First-principles data

Hf4SnC2Te (P-6m2, no. 187) by r2SCAN -> states at the Fermi level per eV per atom of its element (Hf 5d) 0.40, states at the Fermi level per eV per atom of its element (Sn 5s) 0.036, states at the Fermi level per eV per atom of its element (Sn 5p) 0.32, states at the Fermi level per eV per atom of its element (C 2p) 0.057, states at the Fermi level per eV per atom of its element (Te 5s) 0.016, states at the Fermi level per eV per atom of its element (Te 5p) 0.054
La4AgGa (P4/mcc) by r2SCAN -> states at the Fermi level per eV per atom of its element (La 5d) 1.25, states at the Fermi level per eV per atom of its element (La 4f) 0.13, states at the Fermi level per eV per atom of its element (Ag 4d) 0.042, states at the Fermi level per eV per atom of its element (Ga 4s) 0.030, states at the Fermi level per eV per atom of its element (Ga 4p) 0.38
La3Ni (P2_1/m, no. 11) by r2SCAN -> states at the Fermi level per eV per atom of its element (La 5d) 1.06, states at the Fermi level per eV per atom of its element (La 4f) 0.12, states at the Fermi level per eV per atom of its element (Ni 3d) 0.32
Hf6BP2 (P-62m, no. 189) by r2SCAN -> states at the Fermi level per eV per atom of its element (Hf 5d) 0.30, states at the Fermi level per eV per atom of its element (B 2p) 0.031, states at the Fermi level per eV per atom of its element (P 3p) 0.029
Sn8Bi (I4/mmm, no. 139) by r2SCAN -> states at the Fermi level per eV per atom of its element (Sn 5s) 0.076, states at the Fermi level per eV per atom of its element (Sn 5p) 0.39, states at the Fermi level per eV per atom of its element (Bi 6s) 0.035, states at the Fermi level per eV per atom of its element (Bi 6p) 0.54
Sc6As3Se2S (C2/m, no. 12) by r2SCAN -> states at the Fermi level per eV per atom of its element (Sc 3d) 0.69, states at the Fermi level per eV per atom of its element (As 4s) 0.004, states at the Fermi level per eV per atom of its element (As 4p) 0.062, states at the Fermi level per eV per atom of its element (Se 4p) 0.069, states at the Fermi level per eV per atom of its element (S 3p) 0.055
Y5Mg4Au (P4/mmm, no. 123) by r2SCAN -> states at the Fermi level per eV per atom of its element (Y 4d) 1.10, states at the Fermi level per eV per atom of its element (Au 5d) 0.078
ScPd3Sn (Cmcm, no. 63) by r2SCAN -> states at the Fermi level per eV per atom of its element (Sc 3d) 0.64, states at the Fermi level per eV per atom of its element (Pd 4d) 0.18, states at the Fermi level per eV per atom of its element (Sn 5s) 0.049, states at the Fermi level per eV per atom of its element (Sn 5p) 0.46
Ca4PdAg2 (R-3m, no. 166) by r2SCAN -> states at the Fermi level per eV per atom of its element (Ca 3d) 0.47, states at the Fermi level per eV per atom of its element (Pd 4d) 0.061, states at the Fermi level per eV per atom of its element (Ag 4d) 0.020
PtSi (P4/nmm, no. 129) by r2SCAN -> states at the Fermi level per eV per atom of its element (Pt 5d) 0.064, states at the Fermi level per eV per atom of its element (Si 3p) 0.10
V4FeRu3 (Pmmm) by r2SCAN -> states at the Fermi level per eV per atom of its element (V 3d) 1.35, states at the Fermi level per eV per atom of its element (Fe 3d) 0.43, states at the Fermi level per eV per atom of its element (Ru 4d) 0.50
CaRh6Bi4 (P-6m2) by r2SCAN -> states at the Fermi level per eV per atom of its element (Ca 3d) 0.20, states at the Fermi level per eV per atom of its element (Rh 4d) 0.63, states at the Fermi level per eV per atom of its element (Bi 6s) 0.023, states at the Fermi level per eV per atom of its element (Bi 6p) 0.29